a free-standing (011) film of 4 cation layers cut from polar orthorhombic (Pca21) HfO2, polar axis c, 1×2 cell, with 1 × (O²⁻ added on the positive face and O²⁻ taken off on the negative face) per 74 Å² cell, faces named by its polarization as cut by r2SCAN+rVV10 (remark: not checked against measurements; the film left that phase as it relaxed, and what it became depends on the search) → excess stress per surface in the direction of the 5.22 Å cell edge (positive values tensile) -2.56 N/m, surface excess stress per side of the slab, at right angles to the 5.22 Å cell axis (negative if compressive) 3.39 N/m, magnitude of the excess shear stress per face along the 5.22 Å cell edge 0.25 N/m